## triclinic NiCoMn2Se4 (No. 1)
r2SCAN meta-GGA results
atomic volume: 22.6 Å3/atom

## hexagonal LiBaAs (No. 194)
HSE06 hybrid DFT results
computed minimum direct band gap: 1.54 eV

## UIrSi (Pnma)
DFT (PBEsol) results
enthalpy of formation: -0.69 eV per atom

## La2BeCrO6 (Fm-3m)
r2SCAN meta-GGA results
enthalpy of formation: -3.05 eV per atom

## rhombohedral Hf2BeAl3 (No. 166)
r2SCAN meta-GGA results
atomic volume: 16.1 Å3/atom

## tetragonal CuZnPS4 (No. 82)
r²SCAN+rVV10 results
enthalpy of formation: -0.52 eV per atom

## rhombohedral Pb2FeOsO6 (No. 146)
r²SCAN+rVV10 results
enthalpy of formation: -1.37 eV per atom

## Tl2Pt3S4 (P2/m)
r²SCAN+rVV10 results
energy above the lowest-energy combination of other phases: 34 meV per atom

## HoMgCu4 (F-43m)
r2SCAN meta-GGA results
atomic volume: 15.1 Å3/atom

## tetragonal (Se4S4)(Cl2)4 (No. 79)
r²SCAN+D4 results
enthalpy of formation: -0.06 eV per atom

## YMgAsSe (R3m)
HSE06 hybrid DFT results
atomic volume: 23.1 Å3/atom

## monoclinic Tl3MnBr5 (No. 12)
r²SCAN+U+rVV10 results
atomic volume: 30.0 Å3/atom